Crystal; Case; Theory; Remark; log₁₀ of the forward rate constant kf (s⁻¹) at 200 °C; log₁₀ of the forward rate constant kf (s⁻¹) at 300 °C; log₁₀ of the forward rate constant kf (s⁻¹) at 400 °C
reaction TiBr4* → TiBr3* + Br* on Al-terminated γ-TiAl(110) precovered with 8.8 CH3 per nm²; A = 1.37 nm²; harmonic transition-state theory on RPBE//rev-vdW-DF2; "the surface itself rearranges; the layer rearranges into a lower form than its reference; counts from the reactant's rearranged layer; the top may be too high, as its layer is in a higher form than the reactant's; the search may have missed a lower arrangement of the layer; may include a further rebuilding of the surface; the layer is metastable; only an estimate, as no saddle converged; may be too fast, as any rise to the separated fragments isn't counted; the reactant is unbound in this method, so this means little"; -0.8; 1.4; 2.9